Computed values

crystal  symmetry  case  functional  remark  result  experiment
antifluorite Mg2Sn  Fm-3m  (111) surface, 15.7 Å film  DFT-LDA  doubtful: it includes the strain energy of another functional's geometry  E_surf 0.53 J/m^2  -
SnGeSi4  P-1, no. 2  neutral Si-on-Ge antisite, 36-atom simulation cell, with respect to the elemental phases  GGA-PBE  doubtful: it includes the strain energy of another functional's geometry  E_f -0.03 eV  -
LiScS2  P-6m2  (11-20) surface, 4.3 Å film  GGA-PBE  doubtful: it includes the strain energy of another functional's geometry  E_surf 0.33 J/m^2  -
ZnBeO2  P3m1, no. 156  -  DFT-LDA  -  calculated E_g^dir 2.440 eV  -
Ni2PtCoSi4  Pm, no. 6  -  GGA-PBEsol  -  density of states within about 0.4 eV of the Fermi energy 0.290 states/eV per atom  -
Sn2ZnMgO6  R3, no. 146  -  GGA-PBEsol  -  effective mass of electrons 0.24 m0  -
HfZr3N4  Pm-3m  Ti substituting for Hf, 1 in 4  PET-OMat-S (machine-learned potential)  -  ΔE_sub 0.37 eV  -
KFe2As2  I4/mmm  (101) surface, 3.6 Å film  GGA-PBEsol  -  nearest-neighbor distance averaged over all atoms 2.509 Å; extent of the slab's atomic coordinates along the surface normal 2.674 Å; minimum atomic pair distance r_min 2.302 Å  -
RuTiSr2O6  P4/mmm, no. 123  -  r2SCAN meta-GGA  -  density of states within about 0.4 eV of the Fermi energy 0.152 states/eV per atom; DOS spin polarization near E_F -60.60 %; max. atomic spin moment m_s 1.448 μ_B  -
Al5CuMoW  P4/mmm, no. 123  neutral Cu-site vacancy, 32-atom simulation cell, with respect to the elemental phases  GGA-PBEsol  -  E_f 1.49 eV  -
ScMgB4  Pmmm, no. 47  neutral Mg-site vacancy, 24-atom simulation cell, with respect to the elemental phases  SevenNet-l3i5 (machine-learned potential)  -  E_f 2.34 eV  -
thiospinel cobalt(II,III) sulfide  -  Co-site Ni (4-fold site), x_Ni = 8.33%  DFT-LDA  -  density of states within about 0.4 eV of the Fermi energy 0.549 states/eV per atom  -
PbSe (lead monoselenide)  -  2D form  GGA-PBE  -  hole effective mass (harmonic mean over directions) 0.131 m0  -
Sn2S3Se  -  2D form  GGA-PBE  -  ionization potential (IP) 6.22 eV  -
Al2NiTi  I4/mmm, no. 139  -  GGA-PBE  -  magnetic moment per atom 0.27 Bohr magnetons per atom  -
α-quartz silicon(IV) oxide(0001)  P3121, no. 152  7.3-Å-thick slab  PET-OMat-S (machine-learned potential)  -  E_surf 2.24 J/m^2  SiO2 (quartz, P3121): mean surface energy = 0.78 J/m² (powder)